Calculated properties

| formula | space group | case | method | remark | result |
|---|---|---|---|---|---|
| monoclinic LiNbS₃ | C2/m | at 16 GPa | optB86b-vdW | doubtful: it includes the strain energy of another functional's geometry | relative enthalpy ΔH vs. the R3̄c polymorph -196.9 meV/atom |
| monoclinic PdAuSn₆Bi₂ | P2 | - | LDA | - | atomic volume 24.9 Å^3/atom |